Simulation summary

Crystal & Symmetry & System & Method & Remark & Result \\
\hline
beta-MnO2 & P42/mnm & transition: Néel & r2SCAN+U & - & magnetic disordering energy 9 meV per spin; retention of local moment size upon spin disordering 101 %; change in pressure from ordered to disordered local moments 0.4 GPa \\
intermetallic Mn$_{2}$Sn & Fm-3m, cubic & - & r2SCAN+rVV10 & - & mass density 5.89 g/cm³; cohesive energy per atom 3.38 eV/atom \\
gadolinium chromium titanium oxide Gd$_{2}$CrTiO$_{6}$ & P2$_{1}$/c, monoclinic & - & r2SCAN+U & the magnetic order is undecided & magnetization M 1.00 μ_B/atom \\
CaMg3VO5 & R3m & - & r2SCAN+U & - & magnetization M 0.00 μ_B/atom \\
SrScRhS4 & P21/m & - & PET-MAD, harmonic, on a structure that the potential relaxed and DFT didn't & - & lowest Γ-point optical phonon frequency from a machine-learned potential (negative if imaginary) 36 cm-1; maximum phonon frequency at Γ from a machine-learned interatomic potential (no NAC) 388 cm-1; lowest phonon frequency at cell-doubling wavevectors from a machine-learning potential (negative if imaginary) 21 cm-1; wavenumber of the largest imaginary mode from a machine-learned force field (written as negative, 0 if absent) 0 cm-1; maximum phonon frequency (machine-learning potential) 390 cm-1; MLIP-predicted mean phonon wavenumber 215 cm-1 \\
Y4O5 & P-1 & - & r2SCAN meta-GGA & - & mass density 4.80 g/cm³; energy relative to the most stable decomposition products 67 meV atom⁻¹; cohesive energy per atom 6.93 eV/atom \\
copper mercury tin selenide Cu$_{2}$Hg$_{2}$SnSe$_{5}$ & C2, monoclinic & - & r2SCAN meta-GGA & - & mass density 6.76 g/cm³; energy relative to the most stable decomposition products 6 meV atom⁻¹; cohesive energy per atom 2.77 eV/atom; total DOS at the Fermi energy 0.01 per eV per atom \\
titanium vanadium nitride TiVN$_{2}$ & P2/c, monoclinic & - & r2SCAN meta-GGA & - & modulus of rigidity (G) 186 GPa; Young's modulus 452 GPa \\
Ba3Ni2O5 & P4/mmm & - & r2SCAN+U & - & calculated direct gap E$_{g}$^dir 0.25 eV \\
V3In & Pm-3n & double counting: fixed, bands: pbesol, kelvin: 600 & PBEsol+DMFT at 600 K with a fixed double counting & - & minimum of the magnetic-ion character at the VBM and at the CBM (DMFT, 0 if gapless or if the gap is set by a wide band) 0.00 % \\
sodium rhodium niobium oxide NaRh$_{2}$NbO$_{6}$ & P2$_{1}$/m, monoclinic & - & r2SCAN+rVV10 & - & E$_{f}$ -1.83 eV/atom \\
aluminum tantalum vanadium oxide Al$_{6}$TaV$_{3}$O$_{16}$ & P-1, triclinic & - & HSE06 hybrid DFT & - & calculated direct gap E$_{g}$^dir 2.85 eV; mass density 5.14 g/cm³; energy relative to the most stable decomposition products 45 meV atom⁻¹ \\
titanium silicide Ti$_{4}$Si & C2/m, monoclinic & - & r2SCAN meta-GGA & the magnetic order is undecided & magnetization M 0.02 μ_B/atom \\
strontium nickel boride SrNi$_{3}$B$_{3}$ & P-1, triclinic & - & r2SCAN meta-GGA & - & bulk modulus 113 GPa \\
iron titanium oxide Fe$_{21}$Ti$_{9}$O$_{40}$ & P1, triclinic & - & r2SCAN+U & - & magnetization M 1.09 μ_B/atom \\
Ni$_{2}$MnGeO$_{6}$ & Pna2$_{1}$, orthorhombic & - & r2SCAN+U & - & volume 10.0 Å3/atom \\
C16 Zr$_{2}$Fe & - & - & r2SCAN meta-GGA & - & maximum on-site magnetic moment 2.26 μ_B; magnetization 0.32 T; magnitude of the spin polarisation P at the Fermi energy 29 %; energetic preference for ferromagnetism over the lowest-lying alternative ordering 16.4 meV per magnetic atom \\
Cu3GaO6 & Ibca & - & r2SCAN+U & - & E$_{f}$ -0.85 eV/atom \\
MnTeO$_{3}$ (manganese(II) tellurite) & Pnma, orthorhombic & - & r2SCAN+U & - & calculated band gap 3.14 eV \\
ordered Mg$_{0.4}$Cd$_{0.6}$S & Cmc2$_{1}$, orthorhombic & - & HSE06 hybrid DFT & - & calculated band gap 3.12 eV \\
Fe3O3(OH)3·H2O & P212121 & - & r2SCAN+U+rVV10 & - & maximum on-site magnetic moment 3.93 μ_B; magnetization 0.00 T; energetic preference for ferromagnetism over the lowest-lying alternative ordering -157 meV per magnetic atom \\
iridium telluride Ir$_{3}$Te & P4/nmm, tetragonal & - & r2SCAN meta-GGA & - & magnetization M 0.00 μ_B/atom \\
indium tin oxide In$_{2}$SnO$_{2}$ & P-3, trigonal & - & r2SCAN+rVV10 & - & E$_{f}$ -1.20 eV/atom \\
cadmium gallium tin antimonide CdGa$_{2}$SnSb$_{4}$ & I-4, tetragonal & - & r2SCAN+rVV10 & - & magnetization M 0.00 μ_B/atom \\
Li$_{2}$MgCdHfO$_{5}$ & C2, monoclinic & - & HSE06 hybrid DFT & - & calculated direct gap E$_{g}$^dir 4.94 eV; calculated band gap in the presence of spin-orbit coupling 4.93 eV \\
Cs$_{4}$Ag$_{2}$VPS$_{8}$ & P1, triclinic & - & HSE06 hybrid DFT & - & calculated band gap 2.32 eV \\
nickel iridium oxide Ni$_{3}$IrO$_{5}$ & Pmn2$_{1}$, orthorhombic & - & r2SCAN+U & - & maximum on-site magnetic moment 1.65 μ_B; magnetization 0.00 T; magnitude of the spin polarisation P at the Fermi energy 0.00 %; energetic preference for ferromagnetism over the lowest-lying alternative ordering -97 meV per magnetic atom \\
gadolinium magnesium oxide Gd$_{2}$Mg$_{2}$O$_{5}$ & P-1, triclinic & - & r2SCAN meta-GGA & - & mass density 6.36 g/cm³; energy relative to the most stable decomposition products 106 meV atom⁻¹; cohesive energy per atom 6.13 eV/atom \\
lithium oxide Li$_{3}$O & R-3, rhombohedral & - & r2SCAN meta-GGA & - & volume 14.8 Å3/atom \\
Sb$_{2}$SiS$_{5}$ & C2, monoclinic & - & r2SCAN+rVV10 & - & magnetization M 0.00 μ_B/atom \\
gadolinium ruthenium oxide Gd$_{5}$Ru$_{2}$O$_{12}$ & C2/m, monoclinic & - & r2SCAN meta-GGA & - & bulk modulus 162 GPa \\
intermetallic TiMo$_{4}$Fe$_{3}$ & R-3m, rhombohedral & - & DFT (PBEsol) & - & magnetization M 0.51 μ_B/atom \\